Task: estimate the r2SCAN+rVV10 result for Mg2CuCl6 (C2/m).
Answer: in-plane effective electron mass m*e,∥ 3.8 m0, density-of-states mass of conduction electrons 3.2 m0, effective density of states at the conduction band edge at room temperature 1.4e+20 cm⁻³, energy offset of the next same-spin conduction band 4.53 eV, hole effective mass mh* 1.7 m0 and in-plane hole effective mass 1.3 m0

Q: What does r2SCAN+rVV10 give for C32H28Co3N6O10 (P-1)?
A: The in-plane effective electron mass m*e,∥ is 4.6 m0, the density-of-states mass of conduction electrons is 3.7 m0, the effective density of states at the conduction band edge at room temperature is 1.8e+20 cm⁻³, the energy offset of the next same-spin conduction band is 0.22 eV, the separation between the spin-up and spin-down conduction band minima is 0.10 eV and the valence-band density-of-states effective mass is 11 m0.

Task: estimate the r2SCAN+rVV10 result for Re2O13S2 (Pba2).
Answer: in-plane effective electron mass m*e,∥ 12 m0, density-of-states mass of conduction electrons 20 m0, effective density of states at the conduction band edge at room temperature 2.2e+21 cm⁻³, energy distance from the lowest conduction band to the next 0.00 eV, hole effective mass mh* 7.6 m0 and in-plane hole effective mass 8.7 m0

Q: What does r2SCAN+rVV10 give for AuNaSiH6 (P1)?
A: The in-plane effective electron mass m*e,∥ is 0.50 m0, the density-of-states mass of conduction electrons is 0.81 m0, the effective density of states at the conduction band edge at room temperature is 1.8e+19 cm⁻³, the energy distance from the lowest conduction band to the next is 0.67 eV, the hole effective mass mh* is 1.3 m0 and the in-plane hole effective mass is 2.7 m0.

Task: estimate the r2SCAN+rVV10 result for Y2CeI6 (C2/m).
Answer: in-plane effective electron mass m*e,∥ 0.87 m0, density-of-states mass of conduction electrons 3.1 m0, effective density of states at the conduction band edge at room temperature 1.4e+20 cm⁻³, energy offset of the next same-spin conduction band 0.09 eV, hole effective mass mh* 12 m0 and in-plane hole effective mass 8.5 m0

Task: estimate the r2SCAN+rVV10 result for TaRhS4 (Pmn21).
Answer: in-plane effective electron mass m*e,∥ 0.86 m0, density-of-states mass of conduction electrons 2.6 m0, effective density of states at the conduction band edge at room temperature 1e+20 cm⁻³, energy distance from the lowest conduction band to the next 0.00 eV, hole effective mass mh* 2.2 m0 and in-plane hole effective mass 1.6 m0

Task: estimate the r2SCAN+rVV10 result for CuB2C8N8 (C2/m).
Answer: in-plane effective electron mass m*e,∥ 12 m0, density-of-states mass of conduction electrons 14 m0, effective density of states at the conduction band edge at room temperature 1.2e+21 cm⁻³, energy offset of the next same-spin conduction band 2.63 eV, separation between the spin-up and spin-down conduction band minima 2.67 eV and in-plane hole effective mass 38 m0

Q: What does r2SCAN+rVV10 give for In2ZnSe4 (P3m1)?
A: The in-plane effective electron mass m*e,∥ is 0.10 m0, the density-of-states mass of conduction electrons is 0.091 m0, the effective density of states at the conduction band edge at room temperature is 6.9e+17 cm⁻³, the energy distance from the lowest conduction band to the next is 1.39 eV, the hole effective mass mh* is 0.75 m0 and the valence-band density-of-states effective mass is 2.1 m0.

Q: What does r2SCAN+rVV10 give for TaS3 (P21/m)?
A: The in-plane effective electron mass m*e,∥ is 0.63 m0, the density-of-states mass of conduction electrons is 0.87 m0, the effective density of states at the conduction band edge at room temperature is 2e+19 cm⁻³, the energy distance from the lowest conduction band to the next is 0.65 eV, the hole effective mass mh* is 0.91 m0 and the in-plane hole effective mass is 0.83 m0.

Q: What does r2SCAN+rVV10 give for PbO2 (P21/m)?
A: The in-plane effective electron mass m*e,∥ is 8.3 m0, the density-of-states mass of conduction electrons is 6.1 m0, the effective density of states at the conduction band edge at room temperature is 3.8e+20 cm⁻³, the energy offset of the next same-spin conduction band is 0.00 eV, the hole effective mass mh* is 3.0 m0 and the in-plane hole effective mass is 5.1 m0.

Task: estimate the r2SCAN+U+rVV10 result for NiClF3 (P1).
Answer: in-plane effective electron mass m*e,∥ 16 m0, density-of-states mass of conduction electrons 12 m0, effective density of states at the conduction band edge at room temperature 1e+21 cm⁻³, energy offset of the next same-spin conduction band 0.72 eV, hole effective mass mh* 11 m0 and in-plane hole effective mass 17 m0

Task: estimate the r2SCAN+rVV10 result for TaRbOBr2Cl2 (C2).
Answer: in-plane effective electron mass m*e,∥ 1.8 m0, density-of-states mass of conduction electrons 4.2 m0, effective density of states at the conduction band edge at room temperature 2.1e+20 cm⁻³, energy distance from the lowest conduction band to the next 0.33 eV, hole effective mass mh* 1.5 m0 and in-plane hole effective mass 1.2 m0